| Formula | Space group | Case | Theory | Result | observed |
|---|---|---|---|---|---|
| orthorhombic SnGeO4 | Pmmm | - | hybrid DFT (HSE06) | cell volume per atom 11 A^3/atom | - |
| ZrSiO4 | I41/amd | +3% biaxial strain in the (110) plane | DFT-PBEsol | low-frequency dielectric constant 14 | unstrained ZrSiO4 (zircon, I41/amd): static permittivity = 12 (293 K) |